Relaxed structures from a DFT study of SiH3N(CH3)2 adsorbed on Co/Si-terminated CoSi(100) precovered with 13.7 Si per nm²

They can include metastable forms and reference structures, such as a clean host or a free molecule. Learned potentials proposed many of the starting structures, and made any amorphous part.

A slab (C2Co48H9NSi65), relaxed in rev-vdW-DF2 with the first 48 atoms held:
125
Lattice="12.4992 0 0 -3.1248 9.3744 0 0 0 27.5" pbc="T T F"
Co 0 2.219 6
Co 6.25 2.219 6
Co 3.125 5.344 6
Co 9.374 5.344 6
Co 0 8.469 6
Co 6.25 8.469 6
Si 0.983 0 6.055
Si 7.232 0 6.055
Si 4.107 3.125 6.055
Si 10.357 3.125 6.055
Si 0.983 6.25 6.055
Si 7.232 6.25 6.055
Si 4.687 0.58 6.874
Si 10.937 0.58 6.874
Co 2.468 1.562 6.929
Co 8.718 1.562 6.929
Si 1.562 3.704 6.874
Si 7.812 3.704 6.874
Co -0.657 4.687 6.929
Co 5.593 4.687 6.929
Si -1.562 6.829 6.874
Si 4.687 6.829 6.874
Co 2.468 7.812 6.929
Co 8.718 7.812 6.929
Co 4.687 2.468 8.21
Co 10.937 2.468 8.21
Co 1.562 5.593 8.21
Co 7.812 5.593 8.21
Co -1.562 8.718 8.21
Co 4.687 8.718 8.21
Si 0.58 1.562 8.264
Si 6.829 1.562 8.264
Si 3.704 4.687 8.264
Si 9.954 4.687 8.264
Si 0.58 7.812 8.264
Si 6.829 7.812 8.264
Co 5.344 0 9.138
Co 11.594 0 9.138
Si 3.125 0.983 9.084
Si 9.374 0.983 9.084
Co 2.219 3.125 9.138
Co 8.469 3.125 9.138
Si 0 4.107 9.084
Si 6.25 4.107 9.084
Co -0.906 6.25 9.138
Co 5.344 6.25 9.138
Si 3.125 7.232 9.084
Si 9.374 7.232 9.084
Co 0.012 2.221 10.407
Co 6.261 2.213 10.413
Co 3.118 5.335 10.435
Co 9.383 5.336 10.424
Co -0.005 8.46 10.431
Co 6.241 8.457 10.431
Si 0.985 0.014 10.504
Si 7.237 0.009 10.509
Si 4.119 3.122 10.477
Si 10.363 3.135 10.483
Si 0.979 6.242 10.489
Si 7.236 6.244 10.468
Si 4.694 0.591 11.266
Si 10.94 0.59 11.264
Si 1.556 3.69 11.298
Si 7.805 3.682 11.295
Co 5.607 4.7 11.332
Si 4.679 6.846 11.299
Si -1.572 6.854 11.295
Co 2.492 7.807 11.313
Co 8.737 7.803 11.308
Co 2.453 1.575 11.359
Co 8.691 1.573 11.384
Co -0.647 4.703 11.351
Co 4.722 2.466 12.623
Co 10.96 2.467 12.592
Co 7.835 5.505 12.62
Si 3.738 4.618 12.668
Co 1.528 5.5 12.662
Si 0.604 7.755 12.727
Si 6.843 7.758 12.714
Co 4.718 8.747 12.748
Co -1.537 8.768 12.722
Si 0.594 1.609 12.842
Si 9.996 4.64 12.754
Si 6.845 1.588 12.856
Si 3.229 0.905 13.438
Co 2.21 9.282 13.448
Co 8.469 9.272 13.428
Si 9.491 0.918 13.464
Si 6.207 4.074 13.542
Co -0.963 6.293 13.504
Co 5.275 6.275 13.542
Si 9.325 7.139 13.462
Si 3.068 7.186 13.466
Si -0.025 4.063 13.595
Co 2.276 3.091 13.693
Co 8.455 3.111 13.737
Si 2.792 5.236 14.833
Si 8.379 5.231 14.908
Si -0.863 7.921 15.122
Si 0.459 0.114 15.201
Si 5.431 7.891 15.15
Si 3.556 9.352 15.25
Si 3.501 2.291 15.533
Si 1.116 9.314 15.55
Si 7.394 9.291 15.533
Si 9.733 2.203 15.616
Si -1.858 5.776 15.638
Si 7.417 2.212 15.672
Si 1.178 2.36 15.695
Si 6.1 5.615 15.662
Si -0.852 3.624 15.823
Si 5.46 3.468 16.227
N 5.327 3.43 18.25
H 2.698 3.953 18.165
H 4.144 1.657 18.336
H 4.263 5.897 18.315
H 5.908 1.389 18.374
H 7.433 3.3 18.502
H 6.789 4.966 18.453
C 5.095 2.036 18.736
C 6.605 3.949 18.825
Si 3.936 4.519 18.753
H 5.072 2.018 19.837
H 6.547 3.955 19.925
H 3.938 4.408 20.244

A slab (C2Co48H9NSi65), relaxed in rev-vdW-DF2 with the first 48 atoms held:
125
Lattice="12.4992 0 0 -3.1248 9.3744 0 0 0 27.5" pbc="T T F"
Co 0 2.219 6
Co 6.25 2.219 6
Co 3.125 5.344 6
Co 9.374 5.344 6
Co 0 8.469 6
Co 6.25 8.469 6
Si 0.983 0 6.055
Si 7.232 0 6.055
Si 4.107 3.125 6.055
Si 10.357 3.125 6.055
Si 0.983 6.25 6.055
Si 7.232 6.25 6.055
Si 4.687 0.58 6.874
Si 10.937 0.58 6.874
Co 2.468 1.562 6.929
Co 8.718 1.562 6.929
Si 1.562 3.704 6.874
Si 7.812 3.704 6.874
Co -0.657 4.687 6.929
Co 5.593 4.687 6.929
Si -1.562 6.829 6.874
Si 4.687 6.829 6.874
Co 2.468 7.812 6.929
Co 8.718 7.812 6.929
Co 4.687 2.468 8.21
Co 10.937 2.468 8.21
Co 1.562 5.593 8.21
Co 7.812 5.593 8.21
Co -1.562 8.718 8.21
Co 4.687 8.718 8.21
Si 0.58 1.562 8.264
Si 6.829 1.562 8.264
Si 3.704 4.687 8.264
Si 9.954 4.687 8.264
Si 0.58 7.812 8.264
Si 6.829 7.812 8.264
Co 5.344 0 9.138
Co 11.594 0 9.138
Si 3.125 0.983 9.084
Si 9.374 0.983 9.084
Co 2.219 3.125 9.138
Co 8.469 3.125 9.138
Si 0 4.107 9.084
Si 6.25 4.107 9.084
Co -0.906 6.25 9.138
Co 5.344 6.25 9.138
Si 3.125 7.232 9.084
Si 9.374 7.232 9.084
Co 0.012 2.221 10.407
Co 6.261 2.213 10.413
Co 3.118 5.335 10.435
Co 9.383 5.336 10.424
Co -0.005 8.46 10.432
Co 6.241 8.457 10.431
Si 0.985 0.014 10.504
Si 7.237 0.009 10.509
Si 4.119 3.122 10.477
Si 10.363 3.135 10.483
Si 0.979 6.242 10.488
Si 7.236 6.244 10.468
Si 4.694 0.591 11.266
Si 10.94 0.59 11.264
Si 1.556 3.69 11.298
Si 7.806 3.681 11.295
Co 5.607 4.699 11.332
Si 4.679 6.847 11.299
Si -1.572 6.854 11.295
Co 2.492 7.807 11.313
Co 8.737 7.803 11.308
Co 2.453 1.576 11.36
Co 8.691 1.573 11.384
Co -0.648 4.704 11.351
Co 4.723 2.466 12.624
Co 10.96 2.467 12.591
Co 7.835 5.505 12.619
Si 3.737 4.617 12.67
Co 1.527 5.5 12.661
Si 0.604 7.755 12.726
Si 6.843 7.758 12.714
Co 4.718 8.748 12.749
Co -1.537 8.768 12.722
Si 0.594 1.61 12.842
Si 9.996 4.641 12.753
Si 6.845 1.587 12.857
Si 3.229 0.904 13.44
Co 2.209 9.281 13.448
Co 8.469 9.273 13.429
Si 9.491 0.918 13.464
Si 6.207 4.073 13.541
Co -0.965 6.293 13.505
Co 5.274 6.275 13.54
Si 9.325 7.139 13.462
Si 3.067 7.184 13.465
Si -0.024 4.063 13.594
Co 2.277 3.09 13.696
Co 8.457 3.111 13.733
Si 2.785 5.235 14.836
Si 8.377 5.232 14.907
Si -0.864 7.922 15.122
Si 5.43 7.891 15.148
Si 0.459 0.118 15.202
Si 3.557 9.354 15.246
Si 3.502 2.288 15.537
Si 7.395 9.288 15.533
Si 9.732 2.2 15.616
Si -1.861 5.778 15.641
Si 1.115 9.311 15.551
Si 7.417 2.215 15.663
Si 1.178 2.364 15.702
Si 6.094 5.612 15.659
Si -0.855 3.624 15.817
Si 5.466 3.464 16.226
N 5.323 3.426 18.244
H 3.904 5.014 18.189
H 4.646 1.41 18.26
H 3.197 3.376 18.28
H 7.946 4.034 18.263
H 6.405 1.606 18.483
C 4.01 4.02 18.647
C 5.421 2.021 18.745
H 6.34 5.871 18.776
Si 6.688 4.439 18.936
H 3.95 4.098 19.745
H 5.283 1.998 19.837
H 6.695 4.057 20.381

A slab (C2Co48H9NSi65), relaxed in rev-vdW-DF2 with the first 48 atoms held:
125
Lattice="12.4992 0 0 -3.1248 9.3744 0 0 0 27.5" pbc="T T F"
Co 0 2.219 6
Co 6.25 2.219 6
Co 3.125 5.344 6
Co 9.374 5.344 6
Co 0 8.469 6
Co 6.25 8.469 6
Si 0.983 0 6.055
Si 7.232 0 6.055
Si 4.107 3.125 6.055
Si 10.357 3.125 6.055
Si 0.983 6.25 6.055
Si 7.232 6.25 6.055
Si 4.687 0.58 6.874
Si 10.937 0.58 6.874
Co 2.468 1.562 6.929
Co 8.718 1.562 6.929
Si 1.562 3.704 6.874
Si 7.812 3.704 6.874
Co -0.657 4.687 6.929
Co 5.593 4.687 6.929
Si -1.562 6.829 6.874
Si 4.687 6.829 6.874
Co 2.468 7.812 6.929
Co 8.718 7.812 6.929
Co 4.687 2.468 8.21
Co 10.937 2.468 8.21
Co 1.562 5.593 8.21
Co 7.812 5.593 8.21
Co -1.562 8.718 8.21
Co 4.687 8.718 8.21
Si 0.58 1.562 8.264
Si 6.829 1.562 8.264
Si 3.704 4.687 8.264
Si 9.954 4.687 8.264
Si 0.58 7.812 8.264
Si 6.829 7.812 8.264
Co 5.344 0 9.138
Co 11.594 0 9.138
Si 3.125 0.983 9.084
Si 9.374 0.983 9.084
Co 2.219 3.125 9.138
Co 8.469 3.125 9.138
Si 0 4.107 9.084
Si 6.25 4.107 9.084
Co -0.906 6.25 9.138
Co 5.344 6.25 9.138
Si 3.125 7.232 9.084
Si 9.374 7.232 9.084
Co 0.012 2.221 10.407
Co 6.261 2.213 10.413
Co 3.118 5.335 10.435
Co 9.383 5.336 10.424
Co -0.005 8.46 10.431
Co 6.241 8.457 10.432
Si 0.985 0.014 10.503
Si 7.237 0.009 10.509
Si 4.119 3.122 10.477
Si 10.363 3.136 10.482
Si 0.979 6.242 10.487
Si 7.236 6.244 10.469
Si 4.694 0.591 11.264
Si 10.94 0.59 11.264
Si 1.556 3.69 11.297
Si 7.806 3.682 11.295
Co 5.607 4.7 11.333
Si 4.679 6.847 11.3
Si -1.573 6.854 11.295
Co 2.493 7.806 11.311
Co 8.737 7.803 11.309
Co 2.453 1.575 11.358
Co 8.691 1.573 11.383
Co -0.648 4.704 11.351
Co 4.722 2.466 12.623
Co 10.96 2.467 12.591
Co 7.835 5.505 12.621
Si 3.737 4.618 12.67
Co 1.526 5.5 12.66
Si 0.604 7.755 12.725
Si 6.843 7.758 12.716
Co -1.537 8.768 12.721
Si 0.594 1.61 12.841
Si 9.996 4.641 12.753
Co 4.719 8.748 12.75
Si 6.845 1.589 12.854
Si 3.228 0.905 13.437
Co 2.21 9.281 13.443
Co 8.47 9.273 13.43
Si 9.491 0.919 13.464
Si 6.207 4.073 13.543
Co -0.964 6.294 13.505
Co 5.275 6.274 13.544
Si 9.325 7.139 13.462
Si 3.068 7.183 13.463
Si -0.025 4.063 13.593
Co 2.274 3.091 13.692
Co 8.457 3.112 13.734
Si 2.776 5.234 14.834
Si 8.373 5.231 14.909
Si -0.865 7.926 15.122
Si 0.457 0.12 15.205
Si 5.433 7.888 15.153
Si 3.564 9.355 15.234
Si 3.5 2.291 15.532
Si 1.119 9.315 15.542
Si 7.394 9.292 15.534
Si 9.732 2.205 15.615
Si -1.863 5.781 15.639
Si 7.418 2.213 15.667
Si 1.179 2.368 15.702
Si 6.092 5.61 15.667
Si -0.855 3.629 15.818
Si 5.461 3.455 16.225
H 3.215 3.84 18.219
H 4.269 5.282 18.211
N 5.309 3.431 18.26
H 6.672 5.052 18.426
H 6.279 0.955 18.463
H 3.793 1.232 18.475
H 7.424 3.433 18.526
C 4.133 4.276 18.637
C 6.554 4.034 18.827
Si 5.109 1.74 18.925
H 4.055 4.344 19.734
H 6.485 4.077 19.926
H 5.136 1.919 20.41

A slab (C2Co48H9NSi65), relaxed in rev-vdW-DF2 with the first 48 atoms held:
125
Lattice="12.4992 0 0 -3.1248 9.3744 0 0 0 27.5" pbc="T T F"
Co 0 2.219 6
Co 6.25 2.219 6
Co 3.125 5.344 6
Co 9.374 5.344 6
Co 0 8.469 6
Co 6.25 8.469 6
Si 0.983 0 6.055
Si 7.232 0 6.055
Si 4.107 3.125 6.055
Si 10.357 3.125 6.055
Si 0.983 6.25 6.055
Si 7.232 6.25 6.055
Si 4.687 0.58 6.874
Si 10.937 0.58 6.874
Co 2.468 1.562 6.929
Co 8.718 1.562 6.929
Si 1.562 3.704 6.874
Si 7.812 3.704 6.874
Co -0.657 4.687 6.929
Co 5.593 4.687 6.929
Si -1.562 6.829 6.874
Si 4.687 6.829 6.874
Co 2.468 7.812 6.929
Co 8.718 7.812 6.929
Co 4.687 2.468 8.21
Co 10.937 2.468 8.21
Co 1.562 5.593 8.21
Co 7.812 5.593 8.21
Co -1.562 8.718 8.21
Co 4.687 8.718 8.21
Si 0.58 1.562 8.264
Si 6.829 1.562 8.264
Si 3.704 4.687 8.264
Si 9.954 4.687 8.264
Si 0.58 7.812 8.264
Si 6.829 7.812 8.264
Co 5.344 0 9.138
Co 11.594 0 9.138
Si 3.125 0.983 9.084
Si 9.374 0.983 9.084
Co 2.219 3.125 9.138
Co 8.469 3.125 9.138
Si 0 4.107 9.084
Si 6.25 4.107 9.084
Co -0.906 6.25 9.138
Co 5.344 6.25 9.138
Si 3.125 7.232 9.084
Si 9.374 7.232 9.084
Co 0.012 2.221 10.407
Co 6.261 2.213 10.412
Co 3.118 5.335 10.435
Co 9.383 5.336 10.424
Co -0.004 8.46 10.432
Co 6.241 8.457 10.431
Si 0.985 0.014 10.503
Si 7.237 0.009 10.508
Si 4.119 3.122 10.477
Si 10.363 3.135 10.483
Si 0.979 6.242 10.488
Si 7.236 6.244 10.469
Si 4.695 0.591 11.265
Si 10.94 0.59 11.264
Si 1.556 3.69 11.297
Si 7.805 3.682 11.295
Co 5.607 4.7 11.333
Si 4.679 6.846 11.3
Si -1.572 6.854 11.295
Co 2.493 7.807 11.313
Co 8.737 7.803 11.309
Co 2.452 1.576 11.358
Co 8.691 1.573 11.383
Co -0.648 4.704 11.351
Co 4.722 2.466 12.623
Co 10.959 2.467 12.592
Co 7.834 5.505 12.621
Si 3.737 4.618 12.67
Co 1.527 5.5 12.661
Si 0.605 7.755 12.727
Si 6.843 7.757 12.716
Co 4.718 8.746 12.746
Co -1.537 8.768 12.721
Si 0.594 1.61 12.841
Si 9.996 4.642 12.753
Si 6.845 1.588 12.855
Si 3.228 0.903 13.435
Co 2.211 9.282 13.449
Co 8.47 9.273 13.429
Si 9.49 0.916 13.462
Si 6.206 4.072 13.544
Co -0.964 6.293 13.506
Co 5.274 6.274 13.545
Si 9.325 7.139 13.463
Si 3.069 7.185 13.465
Si -0.024 4.062 13.593
Co 2.275 3.091 13.692
Co 8.456 3.112 13.732
Si 2.78 5.234 14.835
Si 8.376 5.232 14.908
Si -0.865 7.925 15.123
Si 0.458 0.121 15.204
Si 5.43 7.888 15.154
Si 3.556 9.354 15.252
Si 3.504 2.297 15.525
Si 1.116 9.317 15.548
Si 7.393 9.292 15.533
Si 9.736 2.206 15.605
Si -1.863 5.781 15.642
Si 7.422 2.215 15.669
Si 1.182 2.368 15.705
Si 6.099 5.612 15.669
Si -0.851 3.63 15.818
Si 5.466 3.461 16.231
H 3.297 4.144 18.148
H 3.874 1.814 18.328
N 5.286 3.4 18.257
H 4.552 5.401 18.318
H 5.58 1.289 18.351
H 7.408 5.066 18.369
C 4.243 4.399 18.649
C 4.873 2.042 18.725
H 7.786 2.654 18.84
Si 6.899 3.829 19.009
H 4.102 4.386 19.741
H 4.84 2.014 19.827
H 6.574 4.054 20.45
